Computed values

wurtzite AlN (P63mc), La on Al's site, neutral by PBEsol (partly with r2SCAN force constants) + T-matrix (remark: not checked against measurements; from a small supercell, whose images affect the defect strongly) → phonon-scattering resonance frequency f<sub>res</sub> 2.5 THz
amorphous SiO<sub>2</sub> with an areal OH density of 4.1 groups/nm², reaction O-H* + O-SiH2(NEt2)* → (O)2SiH2* + HNEt2 (later ligand exchange; following O-H* + SiH2(NEt2)2 → O-SiH2(NEt2)* + HNEt2; the grafted Si is bonded to one O of the surface), 1.45 nm² cell by HSE06-D3(BJ)//r2SCAN+rVV10 (remark: r2SCAN+rVV10 missed its lab check on barriers; may be largely strain; one patch of a glass that a learned potential made) → activation energy E<sub>a</sub> 0.61 eV, energy barrier of the reverse surface reaction, from adsorbed products 0.86 eV, overall barrier height, largest energy difference between any state and a later, higher one, counting desorption 0.61 eV
the gas-phase ion-pair formation e⁻ + ScH2(OH) → ScH2⁺ + OH⁻ + e⁻ by ωB97M-V//ωB97X-D3(BJ) (remark: not checked against measurements; a ground state's spin is unsure) → thermochemical onset at 0 K 10.55 eV
SiH3(NMe2) adsorbed on a free monolayer of MoS2, coverage 0.72 per nm², intact by r2SCAN+rVV10 → net atoms-in-molecules (Bader) charge on the adsorbate 0.02 e, ΔE<sub>vac</sub> on adsorption -0.17 eV
[TeO<sub>2</sub>F<sub>4</sub>]2− in water, octahedral, singlet by B3LYP-D4/C-PCM with no outer waters → Te-F distance 2.003 Å, bond distance between tellurium and the oxo oxygen 1.844 Å
V_O near the a-Al<sub>2</sub>O<sub>3</sub>/a-SiO<sub>2</sub> interface, 2.1 Å into the amorphous Al2O3 from interface 1, at a site bonded to 3 Al by HISS (remark: one site in one model; an unsure charge correction; a lower structure may be missing; the same calculation in HSE06 missed its lab check) → disproportionation energy U_eff for 2 D^q → D^(q+1) + D^(q−1), q = +1 -0.93 eV
the Σ13 (31-40) twin boundary in WC-type WC by PBEsol+SOC + Landauer transport (remark: the same calculation in r2SCAN missed its lab check on pure metals' clean boundaries) → resistance–area product (RA) 16.8 fΩ m², mean electron reflection probability 82.1 %, area-normalized Landauer conductance 0.04880 ×10¹⁵ S/m²
monoclinic Hf<sub>0.5</sub>Zr<sub>0.5</sub>O<sub>2</sub> (P21/c) (100) surface, with water at a chemical potential of -1.0 eV from a free molecule's energy at 0 K, lowest termination found by r2SCAN+rVV10 (remark: this method missed its lab check) → surface energy 1.07 J/m²
free-standing (001) slab of polar orthorhombic (Pca21) ZrO<sub>2</sub> with 6 cation layers, polar axis c, at +3% biaxial strain, with 1 × (OH⁻ added on the positive face and H⁺ added on the negative face) per 28 Å² cell by r2SCAN+rVV10 (remark: not checked against measurements) → average M–O_2c bond length on the negative polar face 2.02 Å, mean net atomic charge from Bader analysis for oxygen bonded to 2 cations on the face at the negative end of the polarisation -1.23 e, average M–O_3c bond length on the negative polar face 2.21 Å, mean net atomic charge from Bader analysis for oxygen bonded to 3 cations on the face at the negative end of the polarisation -1.35 e, average M–O_4c bond length on the negative polar face 2.21 Å, mean net atomic charge from Bader analysis for oxygen bonded to 4 cations on the face at the negative end of the polarisation -1.34 e
native cobalt oxide, modelled as wurtzite CoO(0001) with 5.7 bridging OH/nm², MoCl5 adsorbed on a full inhibitor layer of butanethiol (bound by BuSH + OH* → C4H9S* + H2O; 5.7 per nm²), less one molecule per cell,, 1.40 nm² cell by r2SCAN+rVV10 (remark: it binds more strongly between the inhibitors; its electronic state is in doubt; the adsorbed precursor has a lower state, perhaps behind a barrier; the adsorbed precursor is ionized, so this holds only at about one per cell) → nearest-neighbor distance from the molecule's Cl to inhibitor H 2.63 Å, vertical distance of the precursor's Mo above the undisturbed layer's highest heavy atom 0.7 Å, Q<sub>Bader</sub>(adsorbate) -0.57 e
N on O's site in amorphous In-Ga oxide (In:Ga = 1:1), at an O site originally bonded to Ga at 1.88 Å, Ga at 1.93 Å, In at 2.17 Å by HISS (remark: a learned potential made the glass; not checked against measurements, and a related check on crystals missed; one site in one model) → (+/-) transition level below the conduction band 0.97 eV, (+/-) transition level above the valence band 2.82 eV
single Ru adatom on Cu(111) with Bi in a quarter of its top layer by r2SCAN+rVV10 in VASP (remark: not checked against measurements; the adatom is metastable, as it's lower once it enters or rearranges the surface; functionals disagree on its spin; the added element's arrangement is assumed) → E<sub>d</sub> (hopping, easiest direction) 0.593 eV
amorphous HfAl<sub>2</sub>O<sub>5</sub> with one added Ru atom, charge +3, Fermi level at mid-gap, mean over cells' lowest sites by r2SCAN+rVV10 on r2SCAN geometries (remark: not checked against measurements; a learned potential made the glass; the glass settled further in some cells) → E<sub>sol</sub> vs. bulk Ru 3.38 eV, solution energy relative to a free Ru atom -3.29 eV
boron-doped wurtzite AlN (6.25% of cation sites), stress-free, one quasi-random Al45B3N48 cell, lowest unconstrained path found for polarization reversal in 48 formula units by GGA-PBEsol (remark: not checked against measurements) → ferroelectric switching barrier 83.7 meV per formula unit
wurtzite GaN (P63mc), Ca migration by the vacancy mechanism, path: the lowest for long-range travel within one plane, on Ga's site, paired with a vacancy of Ga, charge -4 by r2SCAN meta-GGA (remark: the pair may not be bound; a rival form or path lies close; not checked against measurements) → lowest eigenvalue of the saddle-point elastic dipole tensor relative to the orientation-averaged ground state (positive for lattice expansion) -11.5 eV, intermediate principal value of the saddle-point elastic dipole tensor relative to the orientation-averaged ground state (positive = expansive) -4.3 eV, largest eigenvalue of ΔP<sub>ij</sub> = P<sub>ij</sub>(saddle) − ⟨P<sub>ij</sub>(ground state)⟩ averaged over orientations (positive for lattice expansion) 6.0 eV
gas-phase dissociative ionization e⁻ + PMe2(OtBu) → PMe(OtBu)⁺ + CH3 + 2 e⁻ by PBE0-D3(BJ)//ωB97X-D3(BJ) (remark: not checked against measurements) → thermochemical onset at 0 K 9.79 eV